DFT results

r²SCAN+rVV10 gives the reaction C4H11O3Si* + H* → C4H10 + H2O3Si* at a full inhibitor layer of butyltrihydroxysilane (bound by Si(nBu)(OH)3 + OH* → SiC4H11O3* + H2O; 4.2 per nm²) on a-HfO₂ with an OH site density of 6.7 sites/nm² (simulation cell cross-section 1.19 nm²) (remark: one patch of a glass that a learned potential made; other bonds change too) a d_TS(H–C) of the bond formed in the reaction of 1.21 Å, a d_TS(Si–C) of the bond cleaved in the reaction of 2.11 Å, a d_TS(O–H) of the bond cleaved in the reaction of 1.68 Å and a lower bound on the imaginary frequency along the reaction coordinate at the transition state of 339 cm-1.
transition-state theory on r²SCAN+rVV10 gives the reaction WF6 → WF5* + F* at a full inhibitor layer of bis(dimethylamino)dimethylsilane (bound by SiMe2(NMe2)2 + H* → SiC4H12N* + C2H7N; 1.8 per nm²) on a-Al₂O₃ with an OH site density of 7.2 sites/nm² (at a gas pressure of 10 Pa, in a 1.11 nm² simulation cell) (remark: not checked against measurements; from a constrained structure, not a true saddle; one patch of a glass that a learned potential made; other bonds change too; the slab has a lower form; the top may be a constrained point on the way into the layer; with estimated vibrations) an activation energy of the reaction from the adsorbed state, from the local Arrhenius slope at 400 °C of 0.13 eV, a log10 of the frequency factor for reaction of the adsorbed molecule in s⁻¹ at 400 °C of 10.6, a log10 k_fwd (k_fwd in s⁻¹, adsorbed reactant) at 400 °C of 9.6 and a base-10 logarithm of the reactive sticking coefficient, 400 °C of -4.1.
ωB97M-V//r²SCAN+rVV10 predicts that the reaction Ru(EtCp)* + H2 → RuH(EtCp)* + H* (with that H on an atom that held the fragment) on amorphous Ta2O5 with 4.7 OH per nm², carrying the product of O-H* + Ru(EtCp)(dmpd) → O-Ru(EtCp)* + Hdmpd (1.27 nm² cell) (remark: not checked against measurements; one patch of a glass that a learned potential made; the precursor's own reaction is doubtful; the slab has a lower form) has a TS energy relative to separated reactants of 0.77 eV and a reaction energy from the separated reactants to the adsorbed products of 0.09 eV.
optB88-vdW//r²SCAN+rVV10 gives tricarbonyl(1,3-cyclohexadiene)ruthenium adsorbed on a full inhibitor layer of butanethiol (bound by BuSH → C4H9S* + ½ H2; 6.1 per nm²), less one molecule per cell, on Cu (111), bare (simulation cell cross-section 1.48 nm²) (remark: not checked against measurements) an energy of molecular adsorption, with negative values meaning bound of -0.80 eV.
r²SCAN+rVV10 predicts that the reaction [C2H5S2]* + MoCl5 → Cl* + [C2H5S2]MoCl4* at a full inhibitor layer of 1,2-ethanedithiol (bound by ethanedithiol → C2H5S2* + ½ H2; 3.4 per nm²) on bare (100) face of TiN (simulation cell cross-section 1.78 nm²) (remark: the reference layer relaxed to a lower form) has a Bader charge on the reacting Ti atom in the transition state of 1.89 e, a Bader charge on the reacting S atom in the transition state of -0.52 e, a Bader charge on the reacting Mo atom in the transition state of 1.89 e and a Bader charge on the reacting Cl atom in the transition state of -0.57 e.
transition-state theory on r²SCAN+rVV10 gives bis(N,N'-diisopropylacetamidinato)manganese adsorbed on methylated amorphous SiO₂ with 2.8 × 10¹⁴ Si-CH₃/cm² and 1.4 × 10¹⁴ OH/cm² (SiOCH model) (at a gas pressure of 10 Pa, in a 1.45 nm² simulation cell) (remark: not checked against measurements; one patch of a glass that a learned potential made; the slab may have a lower form) a log10 of the equilibrium fractional coverage of the molecular (non-dissociated) precursor state at 250 °C, ignoring its reactions of -6.3.
transition-state theory on rev-vdW-DF2//r²SCAN+rVV10 predicts that the reaction Mo(NMe2)4 → Mo(NMe2)3* + NMe2* (Mo(NMe2)4 = tetrakis(dimethylamido)molybdenum) at a full inhibitor layer of aniline (bound by aniline → C6H6N* + ½ H2; 2.7 per nm²), less one molecule per cell, on W (110), bare (at a gas pressure of 10 Pa, in a 1.48 nm² simulation cell) (remark: not checked against measurements; a higher saddle may lie on the way; its electronic state is in doubt; the product can fall back, so it assumes a further step that takes 1 s; with estimated vibrations) has a log10 of the site-normalized net reaction rate in s⁻¹ at 150 °C, with competing channels neglected of -15.0, a log10 of the site-normalized net reaction rate in s⁻¹ at 250 °C, with competing channels neglected of -15.4 and a log10 of the site-normalized net reaction rate in s⁻¹ at 350 °C, with competing channels neglected of -15.8.
transition-state theory on r²SCAN+rVV10 gives the reaction [C4H7O2]* + Ru(tmm)(CO)3 → [C4H7O2]Ru(tmm)(CO)2* + CO (Ru(tmm)(CO)3 = tricarbonyl(trimethylenemethane)ruthenium) at a full inhibitor layer of butanoic acid (bound by nPrCOOH → C4H7O2* + ½ H2; 6.3 per nm²) on bare Ru(0001) (1.57 nm² cell, gas at 10 Pa) (remark: not checked against measurements; from a constrained structure, not a true saddle; the final products' energy is unknown; with estimated vibrations) a log10 of the site-normalized net reaction rate in s⁻¹ at 150 °C, with competing channels neglected of -64.6, a log10 of the site-normalized net reaction rate in s⁻¹ at 250 °C, with competing channels neglected of -52.5 and a log10 of the site-normalized net reaction rate in s⁻¹ at 350 °C, with competing channels neglected of -44.3.
ωB97M-V//r²SCAN+rVV10 predicts that the reaction O-[C3H9Si]* + Hf(NMe2)4 → O-Hf(NMe2)3* + [C3H9Si]NMe2 (Hf(NMe2)4 = tetrakis(dimethylamido)hafnium) at a full inhibitor layer of (dimethylamino)trimethylsilane (bound by SiMe3(NMe2) + H* → SiC3H9* + C2H7N; 3.3 per nm²), less one molecule per cell, on Si0.5Ge0.5(100), with OH on each dimer's Si and H on its Ge, on alternate sides of the row (1.22 nm² cell) (remark: not checked against measurements; one random arrangement of the alloy) has a reaction energy from the separated reactants to the adsorbed products of 0.08 eV and a ΔE_rxn (separated reactants → separated products) of -0.30 eV.
rev-vdW-DF2//r²SCAN+rVV10 predicts that the reaction MoCl5 → MoCl4* + Cl* at a full inhibitor layer of butanethiol (bound by BuSH → C4H9S* + H*; 3.6 per nm²) on bare CoSi2(111), ending in a Si-Co-Si trilayer (1.10 nm² cell) (remark: not checked against measurements; from a constrained structure, not a true saddle; the adsorbed precursor is ionized, so this holds only at about one per cell) has an activation energy E_a referenced to the adsorbed state of 0.35 eV.
transition-state theory on HSE06-D3(BJ)//r²SCAN+rVV10 predicts that the reaction Ru(tmm)(CO)3 → Ru(tmm)(CO)2* + CO (Ru(tmm)(CO)3 = tricarbonyl(trimethylenemethane)ruthenium) at a full inhibitor layer of (dimethylamino)trimethylsilane (bound by SiMe3(NMe2) + H* → SiC3H9* + C2H7N; 3.4 per nm²) on Si(100)-(2×1), with one OH and one H on each dimer, and every OH on the same side of the row (1.18 nm² cell, gas at 10 Pa) (remark: not checked against measurements; a surface atom is drawn up, over an unknown barrier; from a constrained structure, not a true saddle; its electronic state is in doubt; other bonds change too; with estimated vibrations) has an activation energy of the reaction from the adsorbed state, from the local Arrhenius slope at 250 °C of 6.06 eV, a log10 k_fwd (k_fwd in s⁻¹, adsorbed reactant) at 250 °C of -45.1 and a base-10 logarithm of the reactive sticking coefficient, 250 °C of -59.7.